* Sn2LaNaO6 (P4/mmm, #123): DFT (r2SCAN) effective mass of electrons 0.25 m_e
* Ag2BaGeSi (I4mm, #107): PET-OMat-S (machine-learned potential) modulus of rigidity (Hill average) 31.82 GPa, aggregate Young's modulus Y (VRH) 80.50 GPa, C11 95.45 GPa, C12 28.37 GPa, C13 44.30 GPa, C33 89.63 GPa
* VAg3Sc3Se8 (R-3m, #166): PET-OMat-S (machine-learned potential) lowest zone-centre optic mode frequency (negative when imaginary) -25.57 cm^-1
* Pd2ZrGe3 (I4/mmm, #139), lattice fixed to that of ZrNi2Ge3: DFT (PBEsol) N(E) within ~0.4 eV of EF 0.332 states/eV per atom
* SnCd2Se3S (Cm, #8), +3.6% [001] uniaxial strain: hybrid DFT (HSE06) cell volume per atom 30 Å3/atom
* Ru7ScZr (Cm, #8): v2-sregTM N(E) within ~0.2 eV of EF 1.041 states/eV per atom
* A15 IrV3 (Pm-3n, #223), biaxially strained by +1.2% in the (110) plane: DFT (PBEsol) energy difference ΔE with respect to the unstrained lattice 5.129 meV per atom, mean in-plane stress σ∥ (positive = tensile) 5.233 GPa
* InSrPbSbO6 (F-43m, #216), lattice fixed to that of PbSrBiSbO6: DFT-LDA computed energy gap 0.1 eV